| Crystal | System | Method | Remark | Infrared intensity (per cell, summed over both in-plane directions) [km/mol] |
|---|---|---|---|---|
| (101)-oriented alpha-cristobalite SiO2 with 4.9 Q3 Si-OH surface sites per nm² | band of the wag of CH2 bonded to C and O (mixed with the umbrella of CH3 bonded to C; 3 modes per cell) at the reacting site after the step O-H* + Hf(OEt)4 → O-Hf(OEt)3* + EtOH, supercell cross-section 1.6 nm² | GGA-PBEsol | not checked against measurements; the product may have lower forms; rough, from few k-points | 72 |